Simulation summary

W2C (P-31m), cobalt atom occupying a carbon lattice site, most stable of the symmetry-inequivalent sites by RPBE on r2SCAN geometries (remark: not checked against measurements) -> heat of solution of cobalt (references: bulk Co, diamond-phase carbon) 3.34 eV